{"formula": "amorphous oxide with a metal composition of In:Ga:Zn = 4:2:3", "case": "In atom (bonded to 6 O; 3.81 Å from the defect) at an O vacancy (charge 0; the missing O was bonded to 2 In and 2 Ga; nearest metals Ga at 1.5 Å, Ga at 1.9 Å, In at 2.4 Å, In at 2.5 Å and Zn at 3.5 Å)", "xc": "DFT (r2SCAN)", "remark": "such values missed their lab check, which had only other elements; a learned potential made the glass; it may ionize in a larger cell", "quadrupole coupling C_Q of ¹¹⁵In [MHz]": -245, "field-gradient asymmetry η": 0.25}
{"formula": "alpha-quartz O2Si", "sg": "P3_221", "case": "Ir_Si defect, total magnetization (μB): 2 for q = -1, 1 for q = -2", "xc": "hybrid DFT (HSE06)", "remark": "such values missed their lab check", "emission width at 0 K (hole capture at charge -2) [eV]": 0.55}
{"formula": "low-density amorphous InGaZnO4 (mass density 5.53 g/cm³) containing an H_i defect", "xc": "HSE06 (relaxed in HSE06)", "remark": "a learned potential made the glass; not checked against measurements; only 11 of 32 sites gave a value; in r2SCAN it would probably ionise first at some sites; a larger cell would probably lower r2SCAN's barrier at some sites", "standard deviation over sites of the lowest single-hop barrier (charge -1, from H on metal to a hydroxyl) [eV]": 0.33}
{"formula": "the aqueous oxidation of the Si-Si bond of SiH2(OH)-SiH2BH3⁻ (a cluster model of boron-doped silicon) by HO2⁻", "case": "3 further explicit waters, etchant at 1 mol/L, multistep oxidation", "xc": "LC-ωPBE-D3(BJ)/SMD//B3LYP-D4", "remark": "this method missed its lab check; continuum solvation is poor at so high a charge", "Gibbs energy of the reactant complex relative to the separated reactants (25 °C) [kJ/mol]": 5.9, "Gibbs energy of the first transition state relative to the separated reactants (Si-O forms, 25 °C) [kJ/mol]": 38.5, "Gibbs energy of the intermediate relative to the separated reactants (adduct, 25 °C) [kJ/mol]": 20.9, "Gibbs energy of the second transition state relative to the separated reactants (Si-O forms, Si-Si breaks, O-O breaks and H transfer, 25 °C) [kJ/mol]": 78.3, "Gibbs energy of the product complex relative to the separated reactants (25 °C) [kJ/mol]": -513.4}
{"formula": "SiHCl/Ni(111) adsorption system", "xc": "rev-vdW-DF2", "remark": "this method missed its lab check; some starts fell apart, so it may be short-lived", "formation energy (against SiH4(g), HCl(g) and H2(g)) [eV]": -2.10}
{"formula": "O vacancy near the interface of nitrided SiO2 on Si(001)", "case": "1.2 Å into the amorphous SiO2 from interface 1, total charge 0, reaction: Si-Si + H2 → Si-H + H-Si", "xc": "HISS", "remark": "one path at one site in one model; not checked against measurements", "forward barrier [eV]": 2.45, "reverse barrier [eV]": 2.42, "reaction energy (final less initial state) [eV]": 0.03}
{"formula": "c-BN", "case": "F_i defect, μi = μi(pure element) for every species", "xc": "hybrid DFT (HSE06)", "remark": "a lower state may be missing; not checked against measurements", "formation energy with Fermi level in mid gap [eV]": 8.77, "most stable charge with Fermi level in mid gap [e]": 0.00, "formation energy with Fermi level at valence band top (charge +1) [eV]": 5.95, "formation energy with Fermi level at valence band top (charge 0) [eV]": 8.77, "formation energy with Fermi level at valence band top (charge -1) [eV]": 12.52}
{"formula": "freestanding (100)-oriented nonpolar Pbcn ZrO2 thin film with a thickness of 6 cation layers", "case": "planes indexed using lattice constants 5.0, 5.6, 5.2 Å, after adsorption of 2 H2O on each face of the 29 Å² cell", "xc": "r2SCAN+rVV10", "remark": "not checked against measurements; the Pbcn crystal isn't quite a minimum", "energy relative to the bulk monoclinic (P21/c) phase and free H2O at 0 K [meV per cation]": 99.9}
{"formula": "clean (100) surface of TiN", "case": "dicarbonyl(cyclopentadienyl)cobalt adsorbed, 1.16 nm² supercell, gas pressure 10 Pa", "xc": "transition-state theory on r2SCAN+rVV10", "remark": "not checked against measurements; the adsorbed molecule has a nearly broken bond", "log10 of the equilibrium fractional coverage by the intact molecule, ignoring reactions (250 °C)": 0.0}
{"formula": "PF2O/Ru(0001) adsorption system", "xc": "r2SCAN+rVV10//rev-vdW-DF2", "remark": "the same calculation in rev-vdW-DF2 missed its lab check", "formation energy (against H2O(g), PH3(g), HF(g) and H2(g)) [eV]": -3.61}
{"formula": "isolated slab with 6 metal-atom layers built from bulk P21/c HfO2 in the (100) orientation", "case": "3 H2O adsorbed on each surface per 27 Å² cell", "xc": "one-shot HSE06 on r2SCAN+rVV10 orbitals and geometries", "remark": "not checked against measurements", "energy relative to the bulk monoclinic (P21/c) phase and free H2O at 0 K [meV per cation]": -64.1}
{"formula": "F diffusion in tetragonal MoSi2 from the subsurface toward the Si-terminated (112) facet", "case": "areal density 1.2 F atoms/nm², from the strongest binding site no more than 2.15 Å below the surface to the strongest one on it", "xc": "RPBE + harmonic transition-state theory on rescaled rev-vdW-DF2 geometries and vibrations", "remark": "not checked against measurements; a host atom moved far off its site; the saddle leads to a state with a displaced host atom", "log10 of the rate constant in s⁻¹ (200 °C)": 3.5, "log10 of the rate constant in s⁻¹ (300 °C)": 5.2, "log10 of the rate constant in s⁻¹ (400 °C)": 6.3}